{"compound": "Ru self-diffusion along the coincidence interface of Ru(0001) with Al-terminated α-Al2O3(0001)", "system": "3:1 heterointerface supercell, azimuthal angle 30°, misfit strain of -1.6% and -1.6% accommodated in Al₂O₃", "method": "GGA-PBEsol", "remark": "the same calculation in r2SCAN missed its lab check; an idealized interface; the cell's two interfaces act on each other across the thin layer", "migration barrier of the Ru self-interstitial (along [2-1-10]) [eV]": 1.57, "migration barrier of the Ru self-interstitial (along [01-10]) [eV]": 1.57}